r2SCAN+rVV10 predicts that HfIr3(100) (Pm-3m) deposited on YSi2(001) (I41/amd) has a work of interfacial separation of 6.69 J m-2, a shortest distance across the interface of 2.33 Å and a ΔΦ (HfIr3 relative to YSi2) of 0.69 eV. r2SCAN+rVV10 with HSE06 band edges predicts that I-42d CuGaS2(110) on F-43m CdTe(110) has a valence-band edge of CuGaS2 above that of CdTe of -0.23 eV and a conduction-band edge of CuGaS2 above that of CdTe of 0.66 eV. r2SCAN+rVV10 with HSE06 band edges predicts that the Lu2O3(110) (Ia-3)/ZrO2(110) (Fm-3m) interface has a valence-band edge of Lu2O3 above that of ZrO2 of -0.27 eV and a conduction-band edge of Lu2O3 above that of ZrO2 of 0.45 eV. DFT (r2SCAN) gives Cr3Si on AlGaSb2(001) an interfacial energy γ of 2.07 J m-2.